Calculated properties

BeCd4MgSe2Te4 [C2]; r2SCAN; lowest optical phonon frequency at Γ (imaginary shown as negative): 35.33 cm^-1; mean electronic dielectric constant ε∞: 6.748; directionally averaged long-wavelength refractive index: 2.598
CoMg2Sn [P63/mmc], uniaxial [11-20] strain of +1%; PBEsol; lowest optical phonon frequency at Γ (imaginary shown as negative): 80.88 cm^-1
CMgScSnTi [Pmmm], uniaxial [010] strain of +0.75%; HSE06; lowest optical phonon frequency at Γ (imaginary shown as negative): 124.8 cm^-1
ZnAgCu [I4mm]; PBEsol; lowest optical phonon frequency at Γ (imaginary shown as negative): 128.4 cm^-1
Sc2HfTe4 [Cmmm]; HSE06; lowest optical phonon frequency at Γ (imaginary shown as negative): 23.29 cm^-1
CuIn4P4Se [R3m]; MACE-MPA-0 (machine-learned potential); lowest optical phonon frequency at Γ (imaginary shown as negative): 33.85 cm^-1
LaO8V2Y [I-4], -3% (100) biaxial strain; r2SCAN; lowest optical phonon frequency at Γ (imaginary shown as negative): 113.4 cm^-1; mean electronic dielectric constant ε∞: 4.659; directionally averaged long-wavelength refractive index: 2.159
LaRhAl5 [P4/mmm]; PBEsol; lowest optical phonon frequency at Γ (imaginary shown as negative): 130.2 cm^-1; phonon-limited basal-plane resistivity at room temperature: 9.551 micro-ohm cm; ρph(300 K) along c: 22.85 micro-ohm cm; electron-phonon coupling strength λ: 0.243; conduction-electron mean free path at room temperature: 14.94 nm